DFT results

| compound | symmetry | case | theory | ρ0λ within the basal plane [10⁻¹⁶ Ω m²] | ρ0λ along c [10⁻¹⁶ Ω m²] |
|---|---|---|---|---|---|
| Al3NiRhCo | P4mm, #99 | at the lattice parameters of IrRhNiAl3 | PBEsol | 12.21 | 14.34 |
| LiPt | P-6m2 | - | WC | 7.185 | 32.11 |
| β-Sn | I41/amd | - | LAK | 8.611 | 10.39 |
| WAlCN | P3m1, #156 | - | PBEsol | 21.76 | 26.10 |
| hexagonal close-packed metallic silver | - | - | PBEsol | 7.990 | 8.755 |
| elemental thallium | P6_3/mmc, #194 | under 4.5 GPa pressure | PBE | 11.33 | 8.014 |
| VTiCN | R3m, #160 | at the lattice parameters of TiNbCN | PBEsol | 8.648 | 16.09 |
| Ga3Zr | I4/mmm, #139 | - | PBEsol | 14.82 | 16.45 |
| NbTiCN | R3m, #160 | - | PBE | 7.245 | 13.35 |
| AlCuHf2 | P3m1, #156 | at the lattice parameters of Ti2CuAl | PBE | 13.34 | 32.28 |
| Cu2La | P6/mmm, #191 | - | PBEsol | 9.547 | 15.80 |
| InTaSe2 | P-6m2, #187 | at the lattice parameters of TaInS2 | PBE | 26.77 | 37.36 |
| indium metal | I4/mmm, #139 | under 1 GPa pressure | PBE | 7.110 | 7.742 |
| Au2Zr | I4/mmm, #139 | - | PBEsol | 26.51 | 41.74 |
| PtSeTe | P3m1, #156 | - | PBE+D3(BJ) | 18.67 | 22.38 |
| hcp Zn | P63/mmc | - | PBE | 8.826 | 6.366 |